Compound & Case & Functional & Remark & Result \\
\hline
gas-phase protolysis Cu(acac)2 + CH3CH(CH3)OH → Cu(CH3CH(CH3)O)(acac) + Hacac & Hacac: acetylacetone (enol), acac: acetylacetonate & collision-limit rate theory on PBE0-D3(BJ)//ωB97X-D3(BJ) & the same calculation in ωB97M-V missed its lab check on rates; no saddle was found, and the real rate may be far lower & base-10 logarithm of an upper limit to the limiting high-pressure rate constant k$_{∞}$ in cm³ molecule⁻¹ s⁻¹ at 100 °C -21.2; base-10 logarithm of an upper limit to the limiting high-pressure rate constant k$_{∞}$ in cm³ molecule⁻¹ s⁻¹ at 200 °C -18.5; base-10 logarithm of an upper limit to the limiting high-pressure rate constant k$_{∞}$ in cm³ molecule⁻¹ s⁻¹ at 300 °C -16.8; base-10 logarithm of an upper limit to the limiting high-pressure rate constant k$_{∞}$ in cm³ molecule⁻¹ s⁻¹ at 400 °C -15.5 \\
vapor-phase conversion of NbHCl$_{4}$ and BH$_{3}$ into NbH$_{2}$Cl$_{3}$ and BH$_{2}$Cl by exchange of ligands & - & collision-limit rate theory on CCSD(T)//ωB97X-D3(BJ) & not checked against measurements; no saddle was found, and the real rate may be far lower & base-10 logarithm of an upper limit to the limiting high-pressure rate constant k$_{∞}$ in cm³ molecule⁻¹ s⁻¹ at 100 °C -12.3; base-10 logarithm of an upper limit to the limiting high-pressure rate constant k$_{∞}$ in cm³ molecule⁻¹ s⁻¹ at 200 °C -11.3; base-10 logarithm of an upper limit to the limiting high-pressure rate constant k$_{∞}$ in cm³ molecule⁻¹ s⁻¹ at 300 °C -10.7; base-10 logarithm of an upper limit to the limiting high-pressure rate constant k$_{∞}$ in cm³ molecule⁻¹ s⁻¹ at 400 °C -10.3 \\
protonolysis reaction HfF$_{4}$ + HN(CH$_{3}$)$_{2}$ → Hf(N(CH$_{3}$)$_{2}$)F$_{3}$ + HF in the gas phase & - & collision-limit rate theory on PW6B95-D3(BJ)//ωB97X-D3(BJ) & the same calculation in ωB97M-V missed its lab check on rates; no saddle was found, and the real rate may be far lower; the pair may be trapped as a complex; a second search found a slower path, over a saddle & base-10 logarithm of an upper limit to the limiting high-pressure rate constant k$_{∞}$ in cm³ molecule⁻¹ s⁻¹ at 100 °C -23.6; base-10 logarithm of an upper limit to the limiting high-pressure rate constant k$_{∞}$ in cm³ molecule⁻¹ s⁻¹ at 200 °C -20.6; base-10 logarithm of an upper limit to the limiting high-pressure rate constant k$_{∞}$ in cm³ molecule⁻¹ s⁻¹ at 300 °C -18.7; base-10 logarithm of an upper limit to the limiting high-pressure rate constant k$_{∞}$ in cm³ molecule⁻¹ s⁻¹ at 400 °C -17.3 \\
the gas-phase ligand exchange MoH2(O)Cl2 + BH3 → MoH3(O)Cl + BH2Cl & - & collision-limit rate theory on PBE0-D3(BJ)//ωB97X-D3(BJ) & not checked against measurements; no saddle was found, and the real rate may be far lower; the pair may lose H2 instead & base-10 logarithm of an upper limit to the limiting high-pressure rate constant k$_{∞}$ in cm³ molecule⁻¹ s⁻¹ at 100 °C -9.2; base-10 logarithm of an upper limit to the limiting high-pressure rate constant k$_{∞}$ in cm³ molecule⁻¹ s⁻¹ at 200 °C -9.2; base-10 logarithm of an upper limit to the limiting high-pressure rate constant k$_{∞}$ in cm³ molecule⁻¹ s⁻¹ at 300 °C -9.1; base-10 logarithm of an upper limit to the limiting high-pressure rate constant k$_{∞}$ in cm³ molecule⁻¹ s⁻¹ at 400 °C -9.1 \\
the gas-phase oxidative addition Ni(CO)3 + SiHCl3 → NiH(SiCl3)(CO)3 & - & collision-limit rate theory on CCSD(T)//ωB97X-D3(BJ) & the same calculation in ωB97M-V missed its lab check on rates; no saddle was found, and the real rate may be far lower; may be far slower at low pressure; the bond is only partly broken in the product & base-10 logarithm of an upper limit to the limiting high-pressure rate constant k$_{∞}$ in cm³ molecule⁻¹ s⁻¹ at 100 °C -9.6; base-10 logarithm of an upper limit to the limiting high-pressure rate constant k$_{∞}$ in cm³ molecule⁻¹ s⁻¹ at 200 °C -9.8; base-10 logarithm of an upper limit to the limiting high-pressure rate constant k$_{∞}$ in cm³ molecule⁻¹ s⁻¹ at 300 °C -10.4; base-10 logarithm of an upper limit to the limiting high-pressure rate constant k$_{∞}$ in cm³ molecule⁻¹ s⁻¹ at 400 °C -10.9 \\
the gas-phase protolysis Mo(NH2)3Cl + NH3 → Mo(NH2)4 + HCl & - & collision-limit rate theory on PBE0-D3(BJ)//ωB97X-D3(BJ) & the same calculation in ωB97M-V missed its lab check on rates; no saddle was found, and the real rate may be far lower; needs a change of spin, so may be far slower & log10 of the upper limit to the high-pressure rate constant (cm³ molecule⁻¹ s⁻¹) for the singlet pathway at 100 °C -24.4; log10 of the upper limit to the high-pressure rate constant (cm³ molecule⁻¹ s⁻¹) for the singlet pathway at 200 °C -21.5; log10 of the upper limit to the high-pressure rate constant (cm³ molecule⁻¹ s⁻¹) for the singlet pathway at 300 °C -19.7; log10 of the upper limit to the high-pressure rate constant (cm³ molecule⁻¹ s⁻¹) for the singlet pathway at 400 °C -18.3 \\
ZrH$_{2}$F$_{2}$ + H$_{2}$ → ZrH$_{3}$F + HF (gas-phase protonolysis) & - & collision-limit rate theory on r²SCAN-D4//ωB97X-D3(BJ) & the same calculation in ωB97M-V missed its lab check on rates; no saddle was found, and the real rate may be far lower & base-10 logarithm of an upper limit to the limiting high-pressure rate constant k$_{∞}$ in cm³ molecule⁻¹ s⁻¹ at 100 °C -42.4; base-10 logarithm of an upper limit to the limiting high-pressure rate constant k$_{∞}$ in cm³ molecule⁻¹ s⁻¹ at 200 °C -35.2; base-10 logarithm of an upper limit to the limiting high-pressure rate constant k$_{∞}$ in cm³ molecule⁻¹ s⁻¹ at 300 °C -30.5; base-10 logarithm of an upper limit to the limiting high-pressure rate constant k$_{∞}$ in cm³ molecule⁻¹ s⁻¹ at 400 °C -27.2 \\
vapor-phase conversion of TiHCl$_{3}$ and BH$_{3}$ into TiH$_{2}$Cl$_{2}$ and BH$_{2}$Cl by exchange of ligands & - & collision-limit rate theory on ωB97M-V//ωB97X-D3(BJ) & not checked against measurements; no saddle was found, and the real rate may be far lower; the pair may be trapped as a complex & base-10 logarithm of an upper limit to the limiting high-pressure rate constant k$_{∞}$ in cm³ molecule⁻¹ s⁻¹ at 100 °C -20.9; base-10 logarithm of an upper limit to the limiting high-pressure rate constant k$_{∞}$ in cm³ molecule⁻¹ s⁻¹ at 200 °C -18.2; base-10 logarithm of an upper limit to the limiting high-pressure rate constant k$_{∞}$ in cm³ molecule⁻¹ s⁻¹ at 300 °C -16.4; base-10 logarithm of an upper limit to the limiting high-pressure rate constant k$_{∞}$ in cm³ molecule⁻¹ s⁻¹ at 400 °C -15.1 \\
HfF$_{4}$ + CH$_{3}$SH → Hf(CH$_{3}$S)F$_{3}$ + HF (gas-phase protonolysis) & - & collision-limit rate theory on ωB97M-V//ωB97X-D3(BJ) & this method missed its lab check on rates; no saddle was found, and the real rate may be far lower & base-10 logarithm of an upper limit to the limiting high-pressure rate constant k$_{∞}$ in cm³ molecule⁻¹ s⁻¹ at 100 °C -23.1; base-10 logarithm of an upper limit to the limiting high-pressure rate constant k$_{∞}$ in cm³ molecule⁻¹ s⁻¹ at 200 °C -20.2; base-10 logarithm of an upper limit to the limiting high-pressure rate constant k$_{∞}$ in cm³ molecule⁻¹ s⁻¹ at 300 °C -18.3; base-10 logarithm of an upper limit to the limiting high-pressure rate constant k$_{∞}$ in cm³ molecule⁻¹ s⁻¹ at 400 °C -17.0 \\
vapor-phase conversion of TaH$_{3}$F$_{2}$ and BH$_{3}$ into TaH$_{4}$F and BH$_{2}$F by exchange of ligands & - & collision-limit rate theory on CCSD(T)//ωB97X-D3(BJ) & not checked against measurements; no saddle was found, and the real rate may be far lower; the pair may be trapped as a complex & base-10 logarithm of an upper limit to the limiting high-pressure rate constant k$_{∞}$ in cm³ molecule⁻¹ s⁻¹ at 100 °C -20.3; base-10 logarithm of an upper limit to the limiting high-pressure rate constant k$_{∞}$ in cm³ molecule⁻¹ s⁻¹ at 200 °C -17.7; base-10 logarithm of an upper limit to the limiting high-pressure rate constant k$_{∞}$ in cm³ molecule⁻¹ s⁻¹ at 300 °C -15.9; base-10 logarithm of an upper limit to the limiting high-pressure rate constant k$_{∞}$ in cm³ molecule⁻¹ s⁻¹ at 400 °C -14.7 \\
TiH$_{2}$I$_{2}$ + H$_{2}$ → TiH$_{3}$I + HI (gas-phase protonolysis) & - & collision-limit rate theory on CCSD(T)//ωB97X-D3(BJ) & the same calculation in ωB97M-V missed its lab check on rates; no saddle was found, and the real rate may be far lower & base-10 logarithm of an upper limit to the limiting high-pressure rate constant k$_{∞}$ in cm³ molecule⁻¹ s⁻¹ at 100 °C -36.0; base-10 logarithm of an upper limit to the limiting high-pressure rate constant k$_{∞}$ in cm³ molecule⁻¹ s⁻¹ at 200 °C -30.1; base-10 logarithm of an upper limit to the limiting high-pressure rate constant k$_{∞}$ in cm³ molecule⁻¹ s⁻¹ at 300 °C -26.3; base-10 logarithm of an upper limit to the limiting high-pressure rate constant k$_{∞}$ in cm³ molecule⁻¹ s⁻¹ at 400 °C -23.6 \\
vapor-phase conversion of TiH$_{2}$Cl$_{2}$ and AlH$_{3}$ into TiH$_{3}$Cl and AlH$_{2}$Cl by exchange of ligands & - & collision-limit rate theory on PW6B95-D3(BJ)//ωB97X-D3(BJ) & not checked against measurements; no saddle was found, and the real rate may be far lower; the pair may be trapped as a complex & base-10 logarithm of an upper limit to the limiting high-pressure rate constant k$_{∞}$ in cm³ molecule⁻¹ s⁻¹ at 100 °C -15.4; base-10 logarithm of an upper limit to the limiting high-pressure rate constant k$_{∞}$ in cm³ molecule⁻¹ s⁻¹ at 200 °C -14.0; base-10 logarithm of an upper limit to the limiting high-pressure rate constant k$_{∞}$ in cm³ molecule⁻¹ s⁻¹ at 300 °C -13.0; base-10 logarithm of an upper limit to the limiting high-pressure rate constant k$_{∞}$ in cm³ molecule⁻¹ s⁻¹ at 400 °C -12.4 \\
gas-phase oxidative addition NbHCp2 + SiH2Cl2 → NbH(SiH2Cl)Cp2Cl & - & collision-limit rate theory on r²SCAN-D4//ωB97X-D3(BJ) & the same calculation in ωB97M-V missed its lab check on rates; no saddle was found, and the real rate may be far lower; needs a change of spin, so may be far slower; may be far slower at low pressure; an atom bridges the metal and another atom in the product & log10 of the upper limit to the high-pressure rate constant (cm³ molecule⁻¹ s⁻¹) for the singlet pathway at 100 °C -9.6; log10 of the upper limit to the high-pressure rate constant (cm³ molecule⁻¹ s⁻¹) for the singlet pathway at 200 °C -9.5; log10 of the upper limit to the high-pressure rate constant (cm³ molecule⁻¹ s⁻¹) for the singlet pathway at 300 °C -9.5; log10 of the upper limit to the high-pressure rate constant (cm³ molecule⁻¹ s⁻¹) for the singlet pathway at 400 °C -9.5 \\
the gas-phase ligand exchange WH3(O)F + BH3 → WH4(O) + BH2F & - & collision-limit rate theory on r²SCAN-D4//ωB97X-D3(BJ) & not checked against measurements; no saddle was found, and the real rate may be far lower & base-10 logarithm of an upper limit to the limiting high-pressure rate constant k$_{∞}$ in cm³ molecule⁻¹ s⁻¹ at 100 °C -16.0; base-10 logarithm of an upper limit to the limiting high-pressure rate constant k$_{∞}$ in cm³ molecule⁻¹ s⁻¹ at 200 °C -14.4; base-10 logarithm of an upper limit to the limiting high-pressure rate constant k$_{∞}$ in cm³ molecule⁻¹ s⁻¹ at 300 °C -13.3; base-10 logarithm of an upper limit to the limiting high-pressure rate constant k$_{∞}$ in cm³ molecule⁻¹ s⁻¹ at 400 °C -12.6 \\